With PBEsol+SOC, we obtain for monoclinic Ni-Li-Cu compound Ni4LiCu in P2/m, monoclinic a DOS near EF (about ±0.4 eV) of 1.244 states/eV per atom, a largest single-site spin moment (m_max) of 0.417 μB and a maximum magnitude of the site-projected orbital moment of 0.042 μB.
Calculations on tetragonal cesium rubidium silver chloride (CsRbAgCl7) in I-4m2, tetragonal with HSE06 (remark: doubtful: it includes the strain energy of another functional's geometry) yield an E_mix (ref. Cs2AgCl7 and Rb2AgCl7, both I4/mmm) of 0.499 meV/atom.
Calculations on orthorhombic CoAl (cobalt aluminide) in Pmmn, orthorhombic with EAM (force field) (remark: doubtful: it relaxed to a cell whose proportions differ from the given one's by over 8%) yield a lowest Γ-point phonon frequency excluding acoustic modes (imaginary reported as negative) of 122.0 cm^-1.
Calculations on monoclinic strontium calcium selenide (SrCa5Se6) in C2/m, monoclinic with r²SCAN yield a lowest Γ-point phonon frequency excluding acoustic modes (imaginary reported as negative) of 100.7 cm^-1, a Tr(κL)/3 at 300 K of 8.043 W m⁻¹ K⁻¹ and an average lattice thermal conductivity of the isotopically pure crystal at 300 K of 8.413 W m⁻¹ K⁻¹.
With vdW-DF2, we obtain for ZrSnS3Te in P3m1 a volume of 28.0 Å³ per atom.
With PBEsol, we obtain for Ag2CdSnSe2Te2 in Fmm2 a volumetric mass density of 5.968 g/cm^3, an average distance from each atom to its closest neighbor of 2.644 Å, a unit-cell edge length a of 8.666 Å, a unit cell dimension b of 8.878 Å, a c of 12.44 Å and an average distance from the Sn site to its 4 nearest neighbors of 2.686 Å.
Calculations on pyrite-type SnN2 with PBEsol (remark: without LO-TO splitting) yield a highest phonon wavenumber at q = 0 (without LO–TO splitting) of 899 cm^-1.
Calculations on monoclinic GaAlS2Se in Cm, monoclinic (biaxially strained by -0.5% in the (100) plane) with PET-OMAD-S (machine-learned potential) yield a volume of 22.2 Å³ per atom.
With r²SCAN, we obtain for rhombohedral Lu2BiSbO6 in R3, rhombohedral (remark: doubtful: two programs disagree under PBEsol) a static k value of 9.7.
Calculations on tetragonal Ba-Mg-Au-Ga compound BaMgAu2Ga in I-4m2, tetragonal with r2SCAN+D3(BJ)-ATM+SOC yield a formation energy per atom of -0.65 eV per atom.
With HISS+SOC, we obtain for ScHf2N3 in P-3m1 a volume of 11.4 Å³ per atom.
Calculations on rhombohedral lutetium tin nitride (Lu2SnN) in R-3m, rhombohedral with LDA yield a formation energy per atom of -1.42 eV per atom.